Simulation summary

amorphous phase of In-Ga-Zn-O with 2:1:1 cation stoichiometry, O atom (bonded to 3 In and 1 Zn; 3.29 Å from the defect) at interstitial H (charge +1; as a hydroxyl; nearest metals Zn at 2.5 Å, In at 2.5 Å, Ga at 2.7 Å, In at 2.7 Å and In at 2.9 Å) / r²SCAN (remark: not checked against measurements; a learned potential made the glass; includes a lasting rearrangement of the glass; without the cell's charged background, about 0.2 eV higher per unit of positive charge; with the core hole its sign may differ) / initial-state contribution to the O 1s binding energy shift from the average over O atoms in the defect-free film -0.01 eV / initial-state chemical shift of the O 1s XPS binding energy from the same atom's defect-free value -0.03 eV
amorphous In-Ga-Zn oxide (In:Ga:Zn = 3:1:1), O atom (bonded to 2 In and 2 Zn; 2.49 Å from the defect) at interstitial H (charge +1; as a hydroxyl; nearest metals Zn at 2.3 Å, Zn at 2.5 Å, In at 2.6 Å, In at 2.8 Å and In at 2.8 Å) / r²SCAN (remark: not checked against measurements; a learned potential made the glass; includes a lasting rearrangement of the glass; without the cell's charged background, about 0.2 eV higher per unit of positive charge; with the core hole its sign may differ) / initial-state contribution to the O 1s binding energy shift from the average over O atoms in the defect-free film -0.18 eV / initial-state chemical shift of the O 1s XPS binding energy from the same atom's defect-free value -0.36 eV
a-InGaZnO4 at a low density of 5.53 g/cm³, O atom (bonded to 2 In and 2 Zn; 3.53 Å from the defect) at an O vacancy with one H 2.7 Å away (charge -1; as H on metal; the missing O was bonded to 1 Ga and 2 Zn; the metals nearest to the vacant site are Ga at 1.4 Å, Zn at 1.8 Å, Ga at 2.9 Å, Zn at 3.4 Å and Ga at 3.7 Å) / r²SCAN (remark: not checked against measurements; a learned potential made the glass; metals trap two of the electrons, and in HSE06 such forms are almost never as stable as charge +1; without the cell's charged background, about 0.2 eV higher per unit of positive charge; with the core hole its sign may differ) / initial-state contribution to the O 1s binding energy shift from the average over O atoms in the defect-free film 0.07 eV / initial-state chemical shift of the O 1s XPS binding energy from the same atom's defect-free value -0.44 eV
amorphous GaZnO_x (Ga/Zn = 1/2), O atom (bonded to 1 Ga and 2 Zn; 2.66 Å from the defect) at interstitial H (charge +1; as a hydroxyl; nearest metals Zn at 2.5 Å, Ga at 2.5 Å, Zn at 2.6 Å, Zn at 2.9 Å and Zn at 3.1 Å) / r²SCAN (remark: not checked against measurements; a learned potential made the glass; without the cell's charged background, about 0.2 eV higher per unit of positive charge; with the core hole its sign may differ) / initial-state contribution to the O 1s binding energy shift from the average over O atoms in the defect-free film -0.54 eV / initial-state chemical shift of the O 1s XPS binding energy from the same atom's defect-free value 0.23 eV
amorphous GaZnO_x (Ga/Zn = 1/5), O atom (bonded to 2 Ga and 2 Zn; 3.87 Å from the defect) at interstitial H (charge -1; as H on metal; nearest metals Zn at 1.6 Å, Zn at 1.8 Å, Zn at 3.1 Å, Zn at 3.2 Å and Ga at 3.3 Å) / r²SCAN (remark: not checked against measurements; a learned potential made the glass; usually not the lowest form at this charge; without the cell's charged background, about 0.2 eV higher per unit of positive charge; with the core hole its sign may differ) / initial-state contribution to the O 1s binding energy shift from the average over O atoms in the defect-free film 0.46 eV / initial-state chemical shift of the O 1s XPS binding energy from the same atom's defect-free value -0.01 eV
amorphous phase of In-Ga-Zn-O with 3:1:2 cation stoichiometry, O atom (bonded to 4 In; 2.68 Å from the defect) at an O vacancy (charge +2; the missing O was bonded to 2 In, 1 Ga and 1 Zn; nearest metals In at 2.0 Å, Ga at 2.1 Å, In at 2.6 Å, Zn at 2.8 Å and Zn at 3.2 Å) / r²SCAN (remark: not checked against measurements; a learned potential made the glass; includes a lasting rearrangement of the glass; without the cell's charged background, about 0.2 eV higher per unit of positive charge; with the core hole its sign may differ) / initial-state contribution to the O 1s binding energy shift from the average over O atoms in the defect-free film 0.33 eV / initial-state chemical shift of the O 1s XPS binding energy from the same atom's defect-free value 0.64 eV
amorphous InZnO_x (In/Zn = 2/1), O atom (bonded to 3 In and 1 Zn; 2.81 Å from the defect) at interstitial H (charge -1; as a hydroxyl; nearest metals Zn at 2.4 Å, In at 2.5 Å, Zn at 2.8 Å, Zn at 2.8 Å and Zn at 2.9 Å) / r²SCAN (remark: not checked against measurements; a learned potential made the glass; it may ionize in a larger cell; metals trap two of the electrons, and in HSE06 such forms are almost never as stable as charge +1; includes a lasting rearrangement of the glass; without the cell's charged background, about 0.2 eV higher per unit of positive charge; with the core hole its sign may differ) / initial-state contribution to the O 1s binding energy shift from the average over O atoms in the defect-free film -0.09 eV / initial-state chemical shift of the O 1s XPS binding energy from the same atom's defect-free value 0.17 eV
amorphous InZnO_x (In/Zn = 1/1), O atom (of a hydroxyl; neighbours In at 2.17 Å (which has 5 O), Zn at 2.18 Å (5 O), In at 2.36 Å (5 O); H at 0.985 Å; 0.98 Å from the defect) at interstitial H (charge -1; as a hydroxyl; nearest metals Zn at 2.5 Å, Zn at 2.5 Å, In at 2.6 Å, In at 2.9 Å and In at 3.1 Å) / r²SCAN (remark: not checked against measurements; a learned potential made the glass; it may ionize in a larger cell; metals trap two of the electrons, and in HSE06 such forms are almost never as stable as charge +1; includes a lasting rearrangement of the glass; without the cell's charged background, about 0.2 eV higher per unit of positive charge; with the core hole its sign may differ) / initial-state contribution to the O 1s binding energy shift from the average over O atoms in the defect-free film 0.91 eV / initial-state chemical shift of the O 1s XPS binding energy from the same atom's defect-free value 0.78 eV